First-principles data

compound  symmetry  system  functional  remark  result
Rb1 S1 Se1 Y1  R3m, No. 160  -  PET-OMAD-S+D3(BJ) (machine-learned potential)  -  stiffness matrix element C44 33.35 GPa; VRH Poisson's ratio 0.245; speed of sound (longitudinal, polycrystalline) 4.373 km s⁻¹; isotropic aggregate VS 2.541 km s⁻¹; Debye temperature from elastic wave velocities 280.7 K
Ru1 Ti3 Zn4  P4/mmm, No. 123  -  MACE-MPA-0 (machine-learned potential)  -  volume per atom 15.2 Å3/atom
Hf1 S1 Se1  P3m1, No. 156  -1% biaxial strain in the (0001) plane  r2SCAN+D3(BJ)  -  a 3.654 Å; cell parameter along the c axis 24.29 Å; ρ 6.850 g cm⁻³; average nearest-neighbor distance ⟨dNN⟩ 2.585 Å; distance from sulfur to the closest atom in its first coordination shell 2.533 Å; longest S–neighbour distance in the first coordination sphere 2.546 Å
Au1 Cu1 Ga1 In1 Te4  I-4, No. 82  -  PET-OMAD-S (machine-learned potential)  without LO-TO splitting  highest-frequency Γ mode without LO–TO splitting 195 cm-1
CaLaZn2As2  P-3m1  -  r2SCAN  -  volume per atom 22.5 Å3/atom
Si4 W3  I4/mmm, No. 139  -  HSE06  -  volume per atom 13.7 Å3/atom
Al2 Co1 Cu1 Ni1  P3m1, No. 156  +1.5% shear strain between [0001] and [1-100]  PBEsol  -  lowest optical-branch frequency at the BZ center (negative for an imaginary mode) 139.7 cm-1
Cd1 Pd7  Fm-3m, No. 225  -  HISS  -  computed energy band gap 0.00 eV
Al3 Ga2 Ge1 La6  C2, No. 5  -  PET-MAD-S 1.6 (machine-learned potential)  -  highest Gamma-point phonon wavenumber of the calculated cell 244.2 cm-1
Ga1 Ni1 Ru1 Zr1  F-43m, No. 216  -  HSE06  -  lowest optical-branch frequency at the BZ center (negative for an imaginary mode) 165.4 cm-1
TiHf2S2Se4  C2  -  r2SCAN+rVV10  -  computed energy band gap 0.44 eV
Ag1 Al1 In1 La1  F-43m, No. 216  -  r2SCAN  -  computed energy band gap 0.00 eV
TaMo6  R-3m  +2% biaxial strain in the (0001) plane  PBEsol  -  lowest optical-branch frequency at the BZ center (negative for an imaginary mode) 154.8 cm-1
O8 Si3 Sn1  P-4, No. 81  -  r2SCAN-L  doubtful  directionally averaged hole effective mass (harmonic mean) 5.352 m_e
BaSrZn4O6  C2/m  -  r2SCAN+D3(BJ)  doubtful: it includes the strain energy of another functional's geometry  formation energy referenced to the Immm phases of SrZn2O3 and BaZn2O3 10.28 meV per atom
CdHgZn4Se2Te4  P2  -  PET-OMat-S (machine-learned potential)  doubtful: the cell and its end members may not have kept one structure  formation energy referenced to the P2 phases of CdZn2SeTe2 and HgZn2SeTe2 0.263 meV per atom
C1 Cr1 N2 Nb2  Immm, No. 71  -  r2SCAN+rVV10  -  total magnetic moment per atom 0.00 Bohr magnetons per atom
As2O2S  C2/c  -  PBE0  -  computed energy band gap 3.32 eV
Ti2CCl2 MXene  -  -  LDA  -  DOS within ~0.2 eV of EF 0.334 states/eV per atom
Ba2 Br2 Mg1 S2  I4/mmm, No. 139  +1% biaxial strain in the (100) plane  r2SCAN  without LO-TO splitting  highest-frequency Γ mode without LO–TO splitting 377 cm-1
Cd1 La1 Mg4  P4/mmm, No. 123  -  HISS  doubtful  DOS within ~0.2 eV of EF 0.406 states/eV per atom
Ge1 Y1 Zn2  P4/mmm, No. 123  +2.4% biaxial strain in the (001) plane  r2SCAN  -  lattice strain Δd/d0 of the (001) planes -1.310 %
Ba2 O6 Ti1 Zr1  Amm2, No. 38  -  HSE06  -  computed Eg^dir 4.758 eV
Li1 S3 Se5  P1, No. 1  -  HSE06+D3(BJ)  -  DOS within ~0.4 eV of EF 0.225 states/eV per atom